Calculated properties

With r²SCAN+rVV10, we obtain for the Al(111) surface carrying 7.3 adsorbed sulfur atoms per nm², with no termination before adsorption (0.83 nm² surface cell) (remark: a rebuilt layer, which a real surface needn't reach) a mean Bader charge of surface Al bonded to 1 added S, after modification of 0.41 e, an average initial length of the Al–Al back bonds left unbroken by the modification, for surface Al atoms that bond to 1 added S of 2.834 Å and a mean interatomic distance along intact Al–Al back bonds in the modified surface, for surface Al binding 1 added S of 2.845 Å.